Simulation summary

Calculations on cubic BN (F-43m) with Ge on 6.25% of the N sites (5.3×10²¹ cm⁻³) (periodic array of neutral dopants, at the undoped r2SCAN lattice, site symmetry -43m, no spin-orbit coupling) with HSE06 on r2SCAN geometries (remark: not checked against measurements; another form is close in energy, and other methods may prefer it; unreliable, as the coarse k-mesh may polarize the carriers falsely; its carriers are neither clearly free nor bound) yield a spin splitting of the conduction band edge (minority minus majority) of 0.050 eV.